Simulation summary

1. Ca3Ag2Sn2As4 [P-3m1], +0.5% biaxial strain in the (0001) plane: HSE06 hybrid DFT density of states N(E) averaged over approximately E_F ± 0.4 eV 0.088 states/eV per atom